[DFT-r2SCAN] CaNiPt2 [R-3m]: ρλ along the worst axis = 28.8 ×10⁻¹⁶ Ω m², spin polarisation of the current = -6 %
[DFT-r2SCAN] Ag2Zn3 [C2/m]: ρλ along the worst axis = 11.3 ×10⁻¹⁶ Ω m²